| compound | symmetry | system | functional | remark | substitution energy [eV] |
|---|---|---|---|---|---|
| TiNbCuAl5 | P4/mmm | substitutional tantalum on the niobium site (TaNb), 1 out of 4 | DFT (r2SCAN) | - | 0.35 |
| GeSi5C5Sn | P3m1 | substitutional antimony on the silicon site (SbSi) (site 1 of 5), 1 out of 15 | PET-OMat-S (machine-learned potential) | - | 3.42 |
| α-CaAlF5 | C2/c | substitutional lead on the aluminum site (PbAl), 1 out of 4 | DFT-PBE | - | 7.09 |
| MgZnSe2 | P3m1 | substitutional chlorine on the selenium site (ClSe) (next to 1 Mg and 3 Zn), 1 out of 18 | DFT-PBE | doubtful | 0.82 |
| TiSnS3Se | P3m1 | substitutional antimony on the sulfur site (SbS) (site 1 of 3), +1.6% biaxial strain in the (0001) plane, 1/12 doping | DFT (LDA) | doubtful: it includes the strain energy of another functional's geometry | 1.90 |
| BaSr2Ti3O9 | P-3m1 | substitutional vanadium on the titanium site (site 2 of 2), 1 out of 6 | DFT-PBEsol | doubtful | 2.13 |
| wurtzite GaN | - | substitutional phosphorus on the nitrogen site (PN), 1 out of 18 | DFT-PBE | doubtful: it includes the strain energy of another functional's geometry | 1.69 |
| WMoGe2Si2 | P4mm | substitutional vanadium on the tungsten site, 1 out of 4 | DFT-PBEsol | doubtful: it includes the strain energy of another functional's geometry | -0.50 |
| Sc3InN4 | Pmmm | substitutional oxygen on the nitrogen site (ON) (site 3 of 5), 1 out of 16 | SCAN | doubtful: it includes the strain energy of another functional's geometry | -2.75 |
| CsAl3 | F222 | Sn substituting for Al (4-fold site), 1 in 18 | DFT (LDA) | doubtful: it includes the strain energy of another functional's geometry | -0.39 |
| InGaAlN3 | Imm2 | substitutional silicon on the indium site (SiIn), 1 out of 5 | DFT-PBEsol | - | -1.66 |
| NbAs | I41md | W substituting for Nb, 1 in 18 | WC | doubtful: it includes the strain energy of another functional's geometry | 1.47 |
| Ag6InSn | P4/mmm | Sb substituting for Sn, under +3% of biaxial strain in the (001) plane, 1 in 4 | DFT (LDA) | - | 0.20 |
| AlN | F-43m | Cd substituting for Al, 1 in 27 | DFT-PBE | - | 5.92 |
| Sc6InAlC2 | P4/mmm | substitutional titanium on the scandium site (TiSc) (site 3 of 3), 1 out of 18 | PET-OMAD-S (machine-learned potential) | - | 0.18 |
| GaAl4As5 | R3m | substitutional sulfur on the arsenic site (SAs) (site 2 of 5), 1 out of 15 | DFT-PBE | doubtful: it includes the strain energy of another functional's geometry | 0.35 |